trigonal LiTb3Ir2 in P-3m1 by r²SCAN -> electron–phonon coupling constant times mean square phonon energy in r2SCAN 78 meV², α²F-weighted log-average phonon energy from r2SCAN 11.7 meV
hexagonal HfZrN2 in P63/mmc by r²SCAN -> electron–phonon coupling constant times mean square phonon energy in r2SCAN 216 meV², α²F-weighted log-average phonon energy from r2SCAN 33.2 meV